Simulation summary

| formula | system | theory | remark | intersite spread in the chemical shift of the In 3d photoelectron binding energy (1σ, restricted to the 24 sites where that atom is In) [eV] |
|---|---|---|---|---|
| amorphous In-Zn-O with In:Zn = 2:1 | metal atom (of those within 4 Å) whose 1s level changes most at an O vacancy (charge +2) | r2SCAN ΔSCF | not checked against measurements; a learned potential made the glass; some sites aren't minima in HSE06; some sites include a lasting rearrangement of the glass | 0.22 |